Calculated properties

Within r²SCAN, an O atom (neighbours Ga at 1.87 Å (which has 4 O), Ga at 1.89 Å (5 O), Ga at 2.07 Å (5 O); 4.46 Å from the defect) at an O vacancy holding one H (charge 0; as H on metal; the missing O was bonded to 3 Ga; nearest metals Ga at 1.5 Å, Ga at 2.9 Å, Ga at 3.1 Å, Ga at 3.2 Å and Ga at 3.3 Å) in gallium zinc oxide (amorphous, 5 Ga per 1 Zn) (remark: not checked against measurements; a learned potential made the glass; this form is never the stable one in HSE06) is found to have an isotropic hyperfine interaction constant of the ¹⁷O nucleus of -77.0 MHz, a ¹⁷O hyperfine tensor eigenvalue closest to zero of -64.0 MHz, a ¹⁷O hyperfine coupling Ayy (intermediate-magnitude principal value) of -64.0 MHz and a largest-magnitude principal component of the oxygen-17 hyperfine interaction of -104 MHz.

Within LAK on r2SCAN geometries, a Ga atom (bonded to 5 O; 3.93 Å from the defect) at interstitial H (charge -1; as a hydroxyl; nearest metals Ga at 2.5 Å, In at 2.7 Å, Ga at 2.9 Å, In at 2.9 Å and Ga at 3.1 Å) in amorphous In-Ga-Zn oxide (In:Ga:Zn = 2:3:1) (remark: such values missed their lab check; a learned potential made the glass; metals trap two of the electrons, and in HSE06 such forms are almost never as stable as charge +1) is found to have a ⁷¹Ga quadrupole coupling constant (C_Q) of 20.9 MHz.

An O atom (bonded to C, and to Hf of the surface) of intact adsorbed HCOOH on fluorinated monoclinic HfO2(001), with 7.6 bridging F per nm² (coverage 0.95 per nm²) was studied in r2SCAN on r2SCAN+rVV10 geometries (remark: one of several forms of this termination; the surface is metastable, as it has a lower form), where its initial-state Bader charge of O (no core hole) equals -1.23 e, its Bader charge of O with the core hole (hole charge included) equals -0.70 e and its extra electrons in the adsorbate's Bader volumes with the core hole relative to the ground state (overestimate of charge transfer) equals 0.16.

Within r2SCAN on HSE06 geometries, C on O's site next to Cl on O's site in beta-Ga2O3 in C2/m (charge 0, spin 1/2, on the O site with 3 Ga at a mean 1.91 Å and the O site with 4 Ga at a mean 2.01 Å, about Cs symmetry, nucleus: Cl with 3 Ga at 2.21 to 2.49 Å, part of the defect, 2.92 Å from the atom with the most spin) (remark: this charge is never the stable one) is found to have a quadrupolar coupling constant CQ of chlorine-35 of -16.6 MHz and a local spin population from Voronoi analysis of 0.009 electrons.

Within rev-vdW-DF2, Si3H8/IrSi(011) (b < a < c setting, Si-terminated) with 7.6 Cl/nm² preadsorbed (1.57 nm² of surface per periodic cell) is found to have a net QTAIM charge on the adsorbate of 0.02 e, a change in work function due to adsorption of -0.01 eV and an ω_max of the adsorbate (harmonic) of 2168 cm^-1.

Within RPBE//r2SCAN+rVV10, the etch step F(g) → F (on the site's own Si), with none of the surface's bonds parted (the first reaction of F• near the Si-Si back bond of (*Si)3SiBr) on (111) surface of silicon with one Br atop every top-layer Si atom (simulation cell with a 1.15 nm² cross-section parallel to the surface) (remark: not checked against measurements; its electronic state is in doubt) is found to have a product energy with respect to the separated reactants of -2.25 eV.

Within r2SCAN+rVV10 + spin-orbit coupling, an adatom of Pt on free-standing monolayer 1T-PtS2 (remark: at one charge the adatom has sunk in, nearly as a split interstitial; such values missed their lab check) is found to have a trap level Et − Ev (−1/−2) of 2.57 eV, a trap depth Ec − Et (−1/−2) of -0.56 eV and a (-1/-2) charge transition level relative to the vacuum level of -4.02 eV.

decomposition of adsorbed Zn(C2H5)2 to adsorbed Zn(C2H5) and adsorbed C2H5 on Mo(110) with 5.3 preadsorbed I atoms per nm² (1.12 nm² of surface per periodic cell) was studied in optB88-vdW//rev-vdW-DF2 (remark: the same calculation in rev-vdW-DF2 missed its lab check on clean surfaces' barriers), where its Ea from the adsorbed reactant equals 0.08 eV, its TS energy vs. gas-phase reactant equals -0.82 eV and its transition-state destabilization relative to the clean surface, both energies referenced to the gas (positive = less stable) equals 0.87 eV.

Within r²SCAN, a Ga atom (bonded to 4 O at 1.84 to 1.92 Å) in amorphous InGaZnO4 (cooled at 3 K/ps) (defect-free, quenched sample 6) (remark: such values missed their lab check; a learned potential made the glass) is found to have a ⁷¹Ga quadrupole coupling constant (C_Q) of 11.5 MHz and a quadrupole asymmetry parameter η of 0.63.

Within r2SCAN molecular dynamics, the recoil ejection of Mg from the surface of initially bare MgO(100), with O replaced by 2 F at 5.7 per nm² (Mg given 13.92 eV along the outward surface normal, 3 Mg-O and 2 Mg-F bonds to the rest of the surface, Δz = 2.27 Å below the highest atom, 1.41 nm² cell, 0 K, single run) is found to have an instantaneous restoring force experienced by Mg at time 51.69 fs of 1.53 eV/Å, an instantaneous restoring force experienced by Mg at time 65.86 fs of 0.92 eV/Å, an instantaneous restoring force experienced by Mg at time 82.29 fs of 0.36 eV/Å, an instantaneous restoring force experienced by Mg at time 100 fs of 0.22 eV/Å and an instantaneous restoring force experienced by Mg at time 118 fs of 0.21 eV/Å.

A suspended (11-20)-oriented film, 0.8 nm in thickness, of trigonal Ni2Al3 in #164 (4 atomic layers thick, [1-100] transport direction, T = 300 K) was studied in PBEsol on rescaled r2SCAN geometries (remark: not checked against measurements), where its width-normalised Sharvin conductance GSh/W equals 7.16 G₀/nm, its ballistic Landauer conductance per cross-sectional area G/A equals 0.693 ×10¹⁵ S/m², its area-normalized ballistic conductance relative to bulk equals 1.15 and its σ/σ_bulk in the constant relaxation time approximation with τ = τ_bulk equals 0.766.

Within HSE06//r2SCAN+rVV10, H-terminated Ge(111) (one H per top Ge atom) with 0.8 HF per nm² adsorbed (simulation cell with a 1.25 nm² cross-section parallel to the surface) (remark: a rebuilt layer, which a real surface needn't reach; r2SCAN+rVV10 missed its lab check on level shifts) is found to have a change in vacuum level on surface modification, aligned to the potential in the slab interior of 0.52 eV.

Within r²SCAN, an O atom (bonded to 4 In; 3.88 Å from the defect) at an O vacancy holding two H (charge 0; as two H on metals; the missing O was bonded to 3 In; nearest metals In at 2.1 Å, In at 2.2 Å, In at 2.2 Å, In at 3.0 Å and In at 3.4 Å) in a-In–Ga–Zn–O with cation ratio In:Ga:Zn = 4:1:1 (remark: such values missed their lab check; a learned potential made the glass) is found to have a ¹⁷O QCC (C_Q) of 2.31 MHz and a quadrupole asymmetry parameter η of 0.68.

Within HSE06, hydrogen interstitial (H_i) in a-In-Al-Zn-O with In:Al:Zn = 3:1:2 (model 4 (154 atoms/cell), Fermi level at EC, reservoir ½H2) (remark: a learned potential made the glass; not checked against measurements; includes a lasting rearrangement of the glass) is found to have a lowest formation energy over all sites for a hydroxyl next to two trapped electrons at charge -1 of -0.04 eV.

Within RPBE//r2SCAN+rVV10, initially bare 4H-SiC(11-20), after adsorbing 3.7 F per nm² (1.07 nm² cell) (remark: r2SCAN+rVV10 missed its lab check on level shifts) is found to have a change in vacuum level on surface modification, aligned to the potential in the slab interior of 0.66 eV.

Within harmonic transition-state theory on r2SCAN+rVV10//rev-vdW-DF2, the surface reaction Mo(N(CH3)2)4(ads) → Mo(N(CH3)2)3(ads) + N(CH3)2(ads) on Mo5Si3(110) with Si termination (remark: the same calculation in rev-vdW-DF2 missed its lab check on barriers; the barrier may be far too high, as the top wasn't joined to the reactant; no saddle, as the path falls straight to the products) is found to have a lg(k_fwd/s⁻¹) at 200 °C of 11.4, a lg(k_fwd/s⁻¹) at 300 °C of 11.5, a lg(k_fwd/s⁻¹) at 400 °C of 11.6, a log10 of the site-normalized backward rate constant in s⁻¹ at unit coverages, 300 °C of -2.2 and a log10 of the reaction probability per incident gas molecule at 300 °C of 0.0.

Within r2SCAN+rVV10, Al_2/TiO2(110) (rutile, clean surface) (lowest-energy structure lying parallel to the surface) (remark: an atom lies within the surface; the lowest form lies wholly beneath the top layer; depends on the slab's thickness) is found to have a minimum Al-Al interatomic distance in the cluster of 2.97 Å, a d_min(O_surf) of 1.79 Å, a Q_Bader of the cluster of 5.15 e, a Σm_Hirshfeld over the cluster atoms (spin only) of 0.0 Bohr magnetons and a metal–support adhesion energy of the whole cluster, with the free cluster held in its adsorbed shape (positive if bound) of 8.45 eV.

Within PBEsol ΔSCF on r2SCAN+rVV10 geometries, a Co atom (in C10H9Co2O4; bonded to 3 C and Co, and to 2 Ir of the surface; one of 2 alike) of reacted dicobalt hexacarbonyl tert-butylacetylene (split into C10H9Co2O4 (on Ir), 2 × CO (on Ir) and H (on Ir)) on Ir(111) (clean surface) (adsorbed at a surface density of 0.63 × 10¹⁴ per cm²) (remark: its lab check passed, but had no case like this; its calibration, in a metal, may not carry over; other products may be lower; less sure for a transition metal in a compound) is found to have an EB(Co 2p3/2) (EF = 0, calibrated to one experimental line) of 778.73 eV.

A substitutional Si impurity at the B site in hexagonal boron nitride (at the measured lattice, charge 0, spin 1/2, about C3v symmetry, nucleus: N with 3 B at 1.45 Å, 3.8 Å from the atom with the most spin, mean of 6 alike) was studied in HSE06, where its isotropic ¹⁴N hfcc equals 0.73 MHz, its nitrogen-14 anisotropic hyperfine parameter (A∥ − a)/2 equals 0.17 MHz, its CQ(¹⁴N) equals -0.12 MHz, its η equals 0.30 and its local spin population from Voronoi analysis equals 0.002 electrons.

the transition state for conversion of NbF5 and CH3CH2OH into Nb(CH3CH2O)F4 and HF by homogeneous vapor-phase protonolysis (via the spin-singlet route) was studied in ωB97X-D3(BJ), where its magnitude of ν_imag equals 449 cm^-1 and its sum of Hirshfeld charges on the atoms of the first reactant equals -0.08 e.

Within RPBE//r2SCAN+rVV10, the removal of one surface atom as SiCl(g) on 6.5 Cl atoms nm⁻² on initially bare Si0.5Ge0.5(100) with p(2×2) buckled dimers (simulation cell with a 1.23 nm² cross-section parallel to the surface) (remark: not checked against measurements; an upper bound; one random arrangement of the alloy) is found to have an E_removal (easiest site found, any ligands from the surface) of 4.17 eV.

Within r2SCAN+rVV10, a Cl atom (bonded to 2 In of the surface) of reacted SiMe3Cl (split into C3H9Si (on O) and Cl (on In)) on bixbyite (Ia-3) In2O3 with a hydroxylated (111) face carrying bridging OH at an areal density of 3.4 nm⁻² (adsorbed at a surface density of 0.56 × 10¹⁴ per cm²) (remark: other products may be lower) is found to have a minimum adsorbate–substrate bond length d(Cl–In) of 2.63 Å, a d_max(Cl–In_surf) of 2.83 Å and a height h above the top non-H atom of the adsorbate-free slab of 0.5 Å.

Within B3LYP-D4/C-PCM, the intermediate in the aqueous cleavage of the Si-C bond of Si(OSiH3)(OH)2-CH3 (a cluster model of a low-k organosilicate) by HF with H3O⁺ (3 further explicit waters, etchant at 1 mol/L, its parts already together, associative path; at this point: adduct) is found to have a Si-C bond distance (bond to the leaving group) of 1.858 Å, a Si–F bond distance (new bond) of 1.707 Å and an angle θ between the newly formed bond and the bond to the leaving group (LG) of 97 deg.

RuAl (CsCl prototype), Σ5 (210)[001] symmetric tilt GB, W on Ru site (solute on the Ru site 0.5 Å away from the interface plane, boundary area of 1.19 nm² per solute atom) was studied in r²SCAN (remark: not checked against measurements), where its impurity segregation energy with respect to a substitutional lattice site in bulk RuAl (negative if bound) equals -0.41 eV.